Calculated properties

Within DFT (r2SCAN), one impact of a neutral 5 eV Cl atom on Si(100)-(2×1), with one Cl on each dimer atom (incident along the normal, on a line that passes 1.91 Å from Si 1.2 Å below the top and 0.14 Å from Si 2.5 Å below the top, slab at 0 K, at the moment of the greatest force on the projectile) (remark: not checked against measurements; one trajectory, not a mean) is found to have a potential energy (relative to the slab at rest and the projectile far away) of 2.38 eV.